Simulation summary

* InPd3Ba2 in R-3m, neutral point defect V_Pd, 24-site supercell: r²SCAN density of states within about 0.4 eV of the Fermi level 0.559 states/eV per atom
* FeNi in P63/mmc, point defect Pt_Ni, 1 of 18 replaced: GGA-PBEsol density of states within about 0.4 eV of the Fermi level 1.107 states/eV per atom, spin polarisation near the Fermi level -35.33 %, largest spin moment on one atom 2.524 μB